DFT results

tetragonal Cs2CuBrCl6 (space group I4/mmm, No. 139) (shear strain of +1.5% between the [001] and [100] directions) was studied in SCAN, where its calculated VBM–CBM gap equals 0.90 eV.
trigonal Sr3Sc2HfO9 (space group P-3m1, No. 164) was studied in r²SCAN, where its lattice constant a equals 5.813 Å, its unit cell dimension c equals 7.135 Å, its calculated density equals 5.370 g/cc and its average nearest-neighbor distance equals 2.214 Å.
Within rVV10, monoclinic C34H22S4 (space group C2/m, No. 12) (remark: doubtful: the cell may not be fully relaxed) is found to have a CBM effective mass of 1.78 m_0.
orthorhombic Cu2CoI4 (space group Fmm2, No. 42) was studied in GGA-PBEsol, where its optical absorption threshold at 10 per micron equals 0.797 eV, its reflectance (589 nm) equals 13.73 %, its optical constant n at 589 nm equals 1.981, its optical constant n at 193 nm equals 2.469 and its 193 nm extinction coefficient equals 1.388.
Within MACE-MPA-0 (machine-learned potential), Ag2InGaSeTe3 (space group P1) (P1 order with 50% unlike pairs) is found to have an energy relative to the P1 ordering with 67% unlike pairs of 35.26 meV per atom.
hexagonal CaIn2Bi2 (space group P63/mmc, No. 194) was studied in r²SCAN, where its G_Hill equals 20.04 GPa, its modulus of elasticity (Hill average) equals 50.79 GPa, its C11 equals 65.87 GPa, its C12 equals 23.04 GPa, its C13 equals 22.53 GPa and its C33 equals 60.15 GPa.
Sr2Ca2Bi2Se (space group I4/mmm) (at 2 GPa) was studied in OFR2, where its median ħω of optical transitions equals 2.933 eV.
monoclinic Hf4ZrTiN4O6 (space group Cm, No. 8) (P = 2 GPa) was studied in r²SCAN, where its longest center-to-vertex distance in the N coordination polyhedron equals 2.204 Å and its ΔV/V equals -1.022 %.
Within SCAN0, tetragonal ZrSnS4 (space group P-4m2, No. 115) (under uniaxial strain of -3% in the [001] direction) is found to have a calculated min. direct gap of 2.765 eV.
trigonal CoRuNiSi6 (space group P3m1, No. 156) was studied in OFR2, where its formation energy equals -0.38 eV per atom.
Within DFT-LDA, triclinic C10H8Br2Cl2N2Pd (space group P-1, No. 2) (P = 1 GPa) (remark: doubtful) is found to have a CBM effective mass of 6.38 m_0.
Within PET-OMAD-S+D3(BJ) (machine-learned potential), CuScSe2 (space group P3m1) is found to have a bulk modulus B0 of 88 GPa.
Within GGA-PBEsol, rhombohedral BeMg6Te7 (space group R3, No. 146) is found to have a hole effective mass (harmonic mean over directions) of 0.389 m_0, a G_Hill of 13.76 GPa, a modulus of elasticity (Hill average) of 36.96 GPa, a C11 of 60.67 GPa and a C12 of 29.76 GPa.
Within mBEEF, tetragonal FeNi3 (space group I4/mmm, No. 139) (lattice fixed to that of FePd3) is found to have a net spin moment of 1.38 Bohr magnetons per atom. As measured, unstrained FeNi3 (Cu3Au type, Pm-3m) has a saturation moment per atom of 1.2 μB (ordered, approximate).
tetragonal Bi2VAsO8 (space group I-4, No. 82) (lattice fixed to that of Y2VAsO8) was studied in r²SCAN, where its calculated VBM–CBM gap equals 2.44 eV.
Within B1WC, CsScMnI6 (space group P312) is found to have a calculated VBM–CBM gap of 3.11 eV.